{"compound": "orthorhombic Ta₃Mo₅", "space_group": "#71", "method": "r2SCAN", "ratio of the second-largest to the largest principal plasma energy": 0.97, "solar absorptivity of a planar surface [%]": 35, "T_vis (daylight, 10 nm thick film) [%]": 17, "localised surface plasmon Q factor (−ε_1/ε_2) for 633 nm light": 0.12, "R at 633 nm [%]": 60, "variation of reflectance R with polarisation at 633 nm [points]": 4}
{"compound": "orthorhombic CaCu₃Ga₂", "space_group": "#65", "method": "r2SCAN", "ratio of the second-largest to the largest principal plasma energy": 0.90, "solar absorptivity of a planar surface [%]": 29, "T_vis (daylight, 200 nm thick film) [%]": 0.00, "localised surface plasmon Q factor (−ε_1/ε_2) for 555 nm light": 0.49, "R at 555 nm [%]": 57, "variation of reflectance R with polarisation at 555 nm [points]": 23}
{"compound": "rhombohedral In₃Te₂", "space_group": "#166", "method": "r2SCAN", "ratio of the second-largest to the largest principal plasma energy": 1, "solar absorptivity of a planar surface [%]": 44, "T_vis (daylight, 10 nm thick film) [%]": 13, "localised surface plasmon Q factor (−ε_1/ε_2) for 633 nm light": 0.00, "R at 633 nm [%]": 60, "variation of reflectance R with polarisation at 633 nm [points]": 3}
{"compound": "tetragonal Zr₂Ni", "space_group": "#139", "method": "r2SCAN", "ratio of the second-largest to the largest principal plasma energy": 0.97, "solar absorptivity of a planar surface [%]": 37, "T_vis (daylight, 200 nm thick film) [%]": 0.00, "localised surface plasmon Q factor (−ε_1/ε_2) for 555 nm light": 0.23, "R at 555 nm [%]": 59, "variation of reflectance R with polarisation at 555 nm [points]": 6}
{"compound": "NiAs-type ScTe", "space_group": "#194", "method": "r2SCAN+rVV10", "ratio of the second-largest to the largest principal plasma energy": 0.71, "solar absorptivity of a planar surface [%]": 58, "T_vis (daylight, 10 nm thick film) [%]": 63, "localised surface plasmon Q factor (−ε_1/ε_2) for 633 nm light": 0.00, "R at 633 nm [%]": 28, "variation of reflectance R with polarisation at 633 nm [points]": 13}
{"compound": "hexagonal Ho₁₀In₃Bi₃", "space_group": "#189", "method": "r2SCAN+rVV10", "ratio of the second-largest to the largest principal plasma energy": 1, "solar absorptivity of a planar surface [%]": 51, "T_vis (daylight, 10 nm thick film) [%]": 28, "localised surface plasmon Q factor (−ε_1/ε_2) for 1550 nm light": 0.00, "R at 1550 nm [%]": 57, "variation of reflectance R with polarisation at 1550 nm [points]": 2}
{"compound": "CuAu-I-type MnPt", "method": "r2SCAN", "ratio of the second-largest to the largest principal plasma energy": 1, "solar absorptivity of a planar surface [%]": 39, "T_vis (daylight, 10 nm thick film) [%]": 9, "localised surface plasmon Q factor (−ε_1/ε_2) for 300 nm light": 0.53, "R at 300 nm [%]": 56, "variation of reflectance R with polarisation at 300 nm [points]": 8}
{"compound": "monoclinic Cu₇Ge₃", "space_group": "#12", "method": "r2SCAN", "ratio of the second-largest to the largest principal plasma energy": 0.98, "solar absorptivity of a planar surface [%]": 24, "T_vis (daylight, 10 nm thick film) [%]": 26, "localised surface plasmon Q factor (−ε_1/ε_2) for 633 nm light": 0.94, "R at 633 nm [%]": 72, "variation of reflectance R with polarisation at 633 nm [points]": 1}
{"compound": "monoclinic Sc₂Co₃Si₅", "space_group": "#15", "method": "r2SCAN", "ratio of the second-largest to the largest principal plasma energy": 0.96, "solar absorptivity of a planar surface [%]": 50, "T_vis (daylight, 200 nm thick film) [%]": 0.00, "localised surface plasmon Q factor (−ε_1/ε_2) for 555 nm light": 0.00, "R at 555 nm [%]": 47, "variation of reflectance R with polarisation at 555 nm [points]": 7}
{"compound": "rhombohedral SrBi₃O₆", "space_group": "#148", "method": "r2SCAN+rVV10", "remark": "only rough, in a semimetal", "ratio of the second-largest to the largest principal plasma energy": 0.18}
{"compound": "hexagonal Ba₃Pd₂Au₃", "space_group": "#189", "method": "r2SCAN", "ratio of the second-largest to the largest principal plasma energy": 1, "solar absorptivity of a planar surface [%]": 57, "T_vis (daylight, 10 nm thick film) [%]": 44, "localised surface plasmon Q factor (−ε_1/ε_2) for 633 nm light": 0.00, "R at 633 nm [%]": 40, "variation of reflectance R with polarisation at 633 nm [points]": 16}
{"compound": "orthorhombic ordered ThGe₀.₅Si₀.₅", "space_group": "#26", "method": "r2SCAN", "ratio of the second-largest to the largest principal plasma energy": 0.95, "solar absorptivity of a planar surface [%]": 42, "T_vis (daylight, 10 nm thick film) [%]": 22, "localised surface plasmon Q factor (−ε_1/ε_2) for 633 nm light": 0.00, "R at 633 nm [%]": 56, "variation of reflectance R with polarisation at 633 nm [points]": 5}
{"compound": "Y4Ge3", "space_group": "I-43d", "method": "r2SCAN", "remark": "only rough, in a semimetal", "ratio of the second-largest to the largest principal plasma energy": 1}
{"compound": "CaCu2Ga3", "space_group": "P6/mmm", "method": "r2SCAN", "ratio of the second-largest to the largest principal plasma energy": 1, "solar absorptivity of a planar surface [%]": 33, "T_vis (daylight, 200 nm thick film) [%]": 0.00, "localised surface plasmon Q factor (−ε_1/ε_2) for 555 nm light": 0.50, "R at 555 nm [%]": 56, "variation of reflectance R with polarisation at 555 nm [points]": 20}
{"compound": "rhombohedral Hf₃O", "space_group": "#167", "method": "r2SCAN", "ratio of the second-largest to the largest principal plasma energy": 0.66, "solar absorptivity of a planar surface [%]": 47, "T_vis (daylight, 200 nm thick film) [%]": 0.00, "localised surface plasmon Q factor (−ε_1/ε_2) for 555 nm light": 0.00, "R at 555 nm [%]": 45, "variation of reflectance R with polarisation at 555 nm [points]": 7}
{"compound": "tetragonal TaAs", "space_group": "#109", "method": "r2SCAN", "remark": "only rough, in a semimetal", "ratio of the second-largest to the largest principal plasma energy": 1}
{"compound": "orthorhombic NiPt₂", "space_group": "#62", "method": "r2SCAN", "ratio of the second-largest to the largest principal plasma energy": 0.91, "solar absorptivity of a planar surface [%]": 26, "T_vis (daylight, 200 nm thick film) [%]": 0.00, "localised surface plasmon Q factor (−ε_1/ε_2) for 555 nm light": 0.74, "R at 555 nm [%]": 71, "variation of reflectance R with polarisation at 555 nm [points]": 5}
{"compound": "hexagonal Sc₂BiSe", "space_group": "#194", "method": "r2SCAN+rVV10", "ratio of the second-largest to the largest principal plasma energy": 1, "solar absorptivity of a planar surface [%]": 53, "T_vis (daylight, 10 nm thick film) [%]": 32, "localised surface plasmon Q factor (−ε_1/ε_2) for 633 nm light": 0.00, "R at 633 nm [%]": 43, "variation of reflectance R with polarisation at 633 nm [points]": 11}
{"compound": "Ag2ZnSnTe3Se", "space_group": "Cm", "method": "r2SCAN+rVV10", "remark": "only rough, in a semimetal", "ratio of the second-largest to the largest principal plasma energy": 0.60}
{"compound": "hexagonal ScPtSn", "space_group": "#190", "method": "r2SCAN", "ratio of the second-largest to the largest principal plasma energy": 0.49, "solar absorptivity of a planar surface [%]": 47, "T_vis (daylight, 10 nm thick film) [%]": 19, "localised surface plasmon Q factor (−ε_1/ε_2) for 633 nm light": 0.00, "R at 633 nm [%]": 52, "variation of reflectance R with polarisation at 633 nm [points]": 1}
{"compound": "tetragonal Zr₂Si", "space_group": "#140", "method": "r2SCAN", "ratio of the second-largest to the largest principal plasma energy": 0.60, "solar absorptivity of a planar surface [%]": 44, "T_vis (daylight, 10 nm thick film) [%]": 25, "localised surface plasmon Q factor (−ε_1/ε_2) for 633 nm light": 0.00, "R at 633 nm [%]": 54, "variation of reflectance R with polarisation at 633 nm [points]": 6}
{"compound": "orthorhombic HoMnAl", "space_group": "#74", "method": "r2SCAN", "ratio of the second-largest to the largest principal plasma energy": 0.95, "solar absorptivity of a planar surface [%]": 42, "T_vis (daylight, 200 nm thick film) [%]": 0.00, "localised surface plasmon Q factor (−ε_1/ε_2) for 555 nm light": 0.25, "R at 555 nm [%]": 52, "variation of reflectance R with polarisation at 555 nm [points]": 8}
{"compound": "BaMg5Au3", "space_group": "Cmcm", "method": "r2SCAN", "ratio of the second-largest to the largest principal plasma energy": 0.88, "solar absorptivity of a planar surface [%]": 27, "T_vis (daylight, 10 nm thick film) [%]": 34, "localised surface plasmon Q factor (−ε_1/ε_2) for 633 nm light": 1.09, "R at 633 nm [%]": 72, "variation of reflectance R with polarisation at 633 nm [points]": 12}
{"compound": "hexagonal Hf₄AlC₂", "space_group": "#194", "method": "r2SCAN", "ratio of the second-largest to the largest principal plasma energy": 1, "solar absorptivity of a planar surface [%]": 47, "T_vis (daylight, 10 nm thick film) [%]": 35, "localised surface plasmon Q factor (−ε_1/ε_2) for 633 nm light": 0.08, "R at 633 nm [%]": 52, "variation of reflectance R with polarisation at 633 nm [points]": 3}
{"compound": "tetragonal Ti₂CuSb₃", "space_group": "#115", "method": "r2SCAN+rVV10", "ratio of the second-largest to the largest principal plasma energy": 1, "solar absorptivity of a planar surface [%]": 47, "T_vis (daylight, 10 nm thick film) [%]": 23, "localised surface plasmon Q factor (−ε_1/ε_2) for 1064 nm light": 0.00, "R at 1064 nm [%]": 55, "variation of reflectance R with polarisation at 1064 nm [points]": 5}
{"compound": "Ca5Pd6Ge6", "space_group": "Im-3m", "method": "r2SCAN", "ratio of the second-largest to the largest principal plasma energy": 1, "solar absorptivity of a planar surface [%]": 51, "T_vis (daylight, 10 nm thick film) [%]": 26, "localised surface plasmon Q factor (−ε_1/ε_2) for 300 nm light": 0.127, "R at 300 nm [%]": 41, "variation of reflectance R with polarisation at 300 nm [points]": 0}
{"compound": "tetragonal NbSiSb", "space_group": "#129", "method": "r2SCAN", "ratio of the second-largest to the largest principal plasma energy": 1, "solar absorptivity of a planar surface [%]": 52, "T_vis (daylight, 200 nm thick film) [%]": 0.00, "localised surface plasmon Q factor (−ε_1/ε_2) for 555 nm light": 0.00, "R at 555 nm [%]": 49, "variation of reflectance R with polarisation at 555 nm [points]": 6}
{"compound": "monoclinic InTe₅", "space_group": "#8", "method": "r2SCAN+rVV10", "ratio of the second-largest to the largest principal plasma energy": 0.84, "solar absorptivity of a planar surface [%]": 25, "T_vis (daylight, 200 nm thick film) [%]": 0.00, "localised surface plasmon Q factor (−ε_1/ε_2) for 555 nm light": 1.06, "R at 555 nm [%]": 77, "variation of reflectance R with polarisation at 555 nm [points]": 6}
{"compound": "tetragonal DyScSb", "space_group": "#129", "method": "r2SCAN", "ratio of the second-largest to the largest principal plasma energy": 1, "solar absorptivity of a planar surface [%]": 56, "T_vis (daylight, 10 nm thick film) [%]": 40, "localised surface plasmon Q factor (−ε_1/ε_2) for 633 nm light": 0.00, "R at 633 nm [%]": 40, "variation of reflectance R with polarisation at 633 nm [points]": 2}
{"compound": "Nd6Zn5", "space_group": "I4/mmm", "method": "r2SCAN", "ratio of the second-largest to the largest principal plasma energy": 1, "solar absorptivity of a planar surface [%]": 41, "T_vis (daylight, 10 nm thick film) [%]": 23, "localised surface plasmon Q factor (−ε_1/ε_2) for 633 nm light": 0.12, "R at 633 nm [%]": 57, "variation of reflectance R with polarisation at 633 nm [points]": 1}
{"compound": "Sc2Mo", "space_group": "P4/nmm", "method": "r2SCAN", "ratio of the second-largest to the largest principal plasma energy": 1, "solar absorptivity of a planar surface [%]": 42, "T_vis (daylight, 10 nm thick film) [%]": 26, "localised surface plasmon Q factor (−ε_1/ε_2) for 633 nm light": 0.00, "R at 633 nm [%]": 51, "variation of reflectance R with polarisation at 633 nm [points]": 6}
{"compound": "monoclinic HfZr₄C₄", "space_group": "#12", "method": "r2SCAN", "ratio of the second-largest to the largest principal plasma energy": 0.83, "solar absorptivity of a planar surface [%]": 53, "T_vis (daylight, 10 nm thick film) [%]": 29, "localised surface plasmon Q factor (−ε_1/ε_2) for 633 nm light": 0.00, "R at 633 nm [%]": 42, "variation of reflectance R with polarisation at 633 nm [points]": 10}